First-principles data

We ran r²SCAN+rVV10 on the reaction H2(g) + F* → H* + HF(g) (exchange with a surface group; the two bonds swap partners) at a surface Ge atom on fluorine-terminated Ge(001)-2×1 surface (surface supercell of 2.56 nm²) (remark: not checked against measurements) and found that its activation barrier (from the adsorbed state) is 1.52 eV, its transition-state energy (relative to the separated reactants) is 1.41 eV, its reverse barrier (from the adsorbed products) is 1.81 eV and its overall barrier (largest rise from any state to a later one, desorption included) is 1.52 eV. We ran RPBE//r²SCAN+rVV10 on the etch step (*Si)2(*SiBr)SiBr + H2O(g) → (*Si)2SiBr(OH) + *SiHBr (H2O breaking the Si-Si dimer bond) on dimerized Si(100)-(2×1) with one terminal Si-Br bond per dimer atom (in-plane cell area of 1.18 nm²) (remark: r2SCAN+rVV10 missed its lab check on barriers) and found that its activation barrier (from the adsorbed state) is 1.94 eV and its overall barrier (largest rise from any state to a later one) is 2.35 eV. When the etch step (*O)3Si(OCH3) + HCl(g) → (*O)3SiCl + CH3OH(g) (HCl replacing OCH3) on α-cristobalite SiO$_2$(101) with 4.9 OCH$_3$ per 100 Å² (in-plane cell area of 1.63 nm²) is calculated with HSE06-D3(BJ)//r²SCAN+rVV10 (remark: r2SCAN+rVV10 missed its lab check on barriers), the activation barrier (from the adsorbed state) is 1.33 eV, the transition-state energy (relative to the separated reactants) is 1.00 eV, the reverse barrier (from the adsorbed products) is 1.11 eV and the overall barrier (largest rise from any state to a later one, desorption included) is 1.33 eV. When the reaction N-Zr(NH2)2(NMe2)* + NH3 → N-Zr(NH2)3* + HNMe2 (co-reactant's ligand exchange; following N-H* + Zr(NMe2)4 → N-Zr(NMe2)3* + HNMe2 and then N-Zr(NMe2)3* + NH3 → N-Zr(NH2)(NMe2)2* + HNMe2 and then N-Zr(NH2)(NMe2)2* + NH3 → N-Zr(NH2)2(NMe2)* + HNMe2; the grafted Zr is bonded to one N, one NH and one NH2 of the surface) on β-Si3N4(0001) with 6.0 NH2 and 6.0 NH per nm² (1.50 nm² cell) is calculated with RPBE//r²SCAN+rVV10 (remark: r2SCAN+rVV10 missed its lab check on barriers), the activation barrier (from the adsorbed state) is 1.15 eV, the transition-state energy (relative to the separated reactants) is 0.74 eV, the reverse barrier (from the adsorbed products) is 0.37 eV and the overall barrier (largest rise from any state to a later one, desorption included) is 1.15 eV. When the reaction In-O + H2S → In-SH + H-O of one molecule with one In-O bond in In$_2$O$_3$ in non-crystalline form (attack at the In of one InO5 unit, on a typical 2.1 Å bond whose leaving O is shared by 4 In at 99°, 106° and 126° to it) is calculated with r²SCAN+rVV10 (remark: barely checked against measurements; a learned potential made the glass; other bonds change too; probably about 0.2 eV too low, to judge by coupled cluster on molecules; the search is unsure in glasses with a metal), the activation barrier (from the molecule's lowest state beside the bond) is 0.17 eV. We ran r²SCAN+rVV10 on the reaction O-Sn(NMe2)3* + H2O → O-Sn(NMe2)2(OH)* + HNMe2 (co-reactant's ligand exchange; following O-H* + Sn(NMe2)4 → O-Sn(NMe2)3* + HNMe2; the grafted Sn is bonded to one O and one OH of the surface) on (010)-oriented β-Ga$_2$O$_3$ with a hydroxylated surface, 5.8 terminal and 5.8 bridge-bonded OH per nm² (surface supercell of 1.37 nm²) (remark: this method missed its lab check on barriers; a higher saddle may lie on the way; the reference surface relaxed to a lower form; the saddle may be that of another motion) and found that its activation barrier (from the adsorbed state) is 1.35 eV, its transition-state energy (relative to the separated reactants) is 0.50 eV and its reverse barrier (from the adsorbed products) is 0.66 eV. When the etch step H(g) → H (on its neighbour Si), with the surface's Ge-Si parted (the first reaction of H• near the Ge-Si dimer bond of (*Si)2(*SiCl)GeCl) on Si$_{0.5}$Ge$_{0.5}$(100) (2×1) reconstruction with one Cl on each atom of the dimers (near the site: one Si atom starts bonded to Cl at 2.04, Ge at 2.38, Ge at 2.39, Ge at 2.46 Å, 1.22 nm² cell) is calculated with r²SCAN+rVV10 (remark: this method missed its lab check on barriers; another bond may react more easily; no saddle was found; one random arrangement of the alloy; semilocal DFT tends to lower or remove radicals' barriers), the activation barrier (from the start of the path) is 0.00 eV. When the reaction O-TiCl3* + H2O → O-TiCl2(OH)* + HCl (co-reactant's ligand exchange; following O-H* + TiCl4 → O-TiCl3* + HCl; the grafted Ti is bonded to two O of the surface) on hydroxylated monoclinic HfO$_2$($\bar{1}$11), with 2.3 terminal OH and 2.3 bridging OH per nm² (simulation cell of area 1.31 nm²) is calculated with RPBE//r²SCAN+rVV10 (remark: r2SCAN+rVV10 missed its lab check on barriers; a higher saddle may lie on the way; the barrier may be largely the molecule's release from another site; the saddle covers only part of the step), the activation barrier (from the adsorbed state) is 1.13 eV and the transition-state energy (relative to the separated reactants) is 0.34 eV. When the etch step CF4(g) → CF2 (on 1 N) + 2 F (each on 1 Al), with the surface's Al-N formed, and Al-N parted (CF4 breaking its C-F bond) on uncovered AlN (10$\bar{1}$0) crystal face (in-plane cell area of 0.93 nm²) is calculated with RPBE//r²SCAN+rVV10 (remark: not checked against measurements; a lower path may exist; crowded by its periodic images), the activation barrier (from the adsorbed state) is 0.89 eV, the transition-state energy (relative to the separated reactants) is 1.06 eV, the reverse barrier is 5.57 eV and the overall barrier (largest rise from any state to a later one) is 1.06 eV.